Within GFN1-xTB (tight binding), a sheet of MoSSe (+1.5% uniaxial strain in its plane, at right angles to a shortest lattice vector) is found to have a hole conductivity effective mass (directional harmonic mean) of 1.380 m₀, an energy difference ΔE with respect to the unstrained lattice of 1.654 meV per atom and a uniaxial stress (tension positive) of 1.086 N/m. NiTiSi2 [P4/mmm] (-0.75% isotropic strain within the (110) plane) was studied in DFT (PBE), where its DOS near E_F (about ±0.2 eV) equals 0.471 states/eV per atom and its average v_F equals 4.107 10⁵ m/s. Within PBE+D3(BJ), Ga3InSe2S2 [P3m1] (+2% isotropic strain within the (0001) plane) is found to have a lattice parameter a of 3.830 Å, a unit cell dimension c of 15.71 Å, a density ρ of 4.542 g/cm^3, an avg. NN distance r_NN of 2.479 Å, a minimum first-shell distance around Ga of 2.419 Å and a maximum distance from Ga to its first-shell neighbors of 2.620 Å. Sn2GeSiSe8 [Cmm2] was studied in DFT-LDA, where its formation energy from the elements equals -0.06 eV per atom. Within HSE06@PBE, AlLu4LiSe8 [F-43m] is found to have a computed VBM–CBM gap of 1.46 eV. Zr2LaBaO6 [Fm-3m] was studied in r2SCAN meta-GGA, where its average volume per atom equals 14.6 A^3/atom. Ti2YScO6 [P3m1] was studied in DFT (PBEsol), where its computed VBM–CBM gap equals 0.00 eV. Within DFT (PBEsol), Nb2O5 [Pmmn] is found to have a computed VBM–CBM gap of 2.44 eV. Experiment gives Nb2O5 (amorphous) a band gap of 3.4 eV.